First-principles data

Task: estimate the DFT (LDA) result for the (001) surface of Co2GeSi (P21) (8.9 Å film).
Answer: surface energy 2.37 J/m²

Task: estimate the DFT (PBE) result for the point defect Ga_P (q = 0) in tetragonal ordered Ga0.5Al0.5P (P-4m2, no. 115) (32-atom cell) (remark: doubtful: the moment doesn't fit the electron count, so bands are partly filled on this k-mesh).
Answer: net spin moment of the cell 0.889 μB and largest spin moment on one atom 0.098 μB

Q: What does DFT (PBEsol) give for the point defect Sn_Sb in rhombohedral Sb (R-3m, no. 166) (under +1.5% of biaxial strain in the (0001) plane, 1 in 32)?
A: The substitution energy is 0.04 eV.

Q: What does PW91 give for cubic Cu(111) surface (Fm-3m, no. 225) (16.8 Å film)?
A: The density of states within about 0.2 eV of the Fermi level is 0.322 states/eV per atom.

Q: What does PBE+D3(BJ) give for a sheet of WSTe (P-3m1) (5 layers) (remark: doubtful: the gap is so narrow that the bands may be inverted)?
A: The mean electron effective mass is 0.66 electron masses.

Task: estimate the DFT (PBE) result for Pb2HfTiO6 (I4/m) (remark: doubtful).
Answer: hole mass (harmonic mean over directions) 0.649 m_e

Q: What does PBE+D3(BJ) give for trigonal SnSSe (P3m1, no. 156)?
A: The formation energy is -0.45 eV per atom.

Task: estimate the DFT (r2SCAN) result for the point defect V_O (q = 0) in a sheet of Tl2O (36-atom cell).
Answer: height between the outermost atoms 3.082 Å, mean outward shift of the defect site's first shell of neighbours -0.015 Å and largest shift of a host atom 0.051 Å

Q: What does DFT (PBEsol) give for dhcp K(10-10) surface (12.2 Å film)?
A: The work function is 2.37 eV.
In the lab, K (Im-3m) shows a work function of 2.25 eV (mean of literature values).

Q: What does hybrid DFT (HSE06) give for a (11-20) slab of Sr2NF (about 8 Å thick ({110} on the underlying cubic axes))?
A: The calculated band gap is 1.17 eV.

Q: What does PBE+D3(BJ) give for rhombohedral ordered CdI1.5Cl0.5 (R-3m, no. 166)?
A: The calculated smallest direct gap is 1.915 eV.

Task: estimate the HSE06@PBE result for a free-standing 2D crystal of monoclinic ordered GaSe0.75S0.25 (Cm, no. 8) (4 layers) (remark: doubtful).
Answer: ionization potential 5.53 eV